Formula; Space group; System; Theory; H–As distance (2nd to 5th nearest As atoms) [Å]; Radial force constant kr between H and each of the 2nd to 5th closest neighbouring As atoms [eV/Å²]; Separation between hydrogen and its 6th closest neighboring arsenic atom [Å]; Bond-stretching force constant k between H and its 6th closest As atom [eV/Å²]
zinc-blende AlAs; F-43m; interstitial H, charge -1; HSE; 2.91; 1.1; 3.10; 0.4